* ordered LiTa0.5Nb0.5O3 [C2, no. 5], (001) biaxial strain, ε = -4.5%: HSE06@PBE computed energy band gap 5.3 eV
* HfSe2, 2D sheet, uniaxial strain εyy = +2.4%, y in-plane and ⊥ shortest lattice vector: r2SCAN computed energy band gap 1.0 eV
* Pb3GeSn2 [P3m1, no. 156], at p = 6 GPa: r2SCAN computed energy band gap 0.0 eV
* NaAgGa2S4 [C2/m], at 1 GPa: TPSS computed energy band gap 1.1 eV
* InAl5N6 [P31m, no. 157], (0001) biaxial strain, ε = +3%: HSE06 computed energy band gap 3.7 eV
* Mg10ZnAs [Amm2]: r2SCAN+rVV10 computed energy band gap 0.0 eV
* NiPdSi2 [Pmn21, no. 31], ε_[001] = +2%, uniaxial: PBE computed energy band gap 0.0 eV
* Co9TiTa2 [P-3m1, no. 164], ε_[0001] = +1.2%, uniaxial: vdW-DF-cx computed energy band gap 0.0 eV
* Zn2SSe [P-4m2], +1% biaxial strain in the (001) plane: r2SCAN+rVV10 computed energy band gap 2.0 eV
* ZrGeO4 [R-3m], +1.2% shear strain between [1-100] and [0001]: GLLB-SC computed energy band gap 8.4 eV
* h-BN, (0001) biaxial strain, ε = +2%: GW (G₀W₀@LDA) computed energy band gap 4.7 eV [measured: unstrained BN (hexagonal, P63/mmc): band gap = 6.4 eV (approximate)]
* orthorhombic SiS2, +2.4% (001) biaxial strain, out-of-plane dimension fixed: HSE06@PBE computed energy band gap 3.8 eV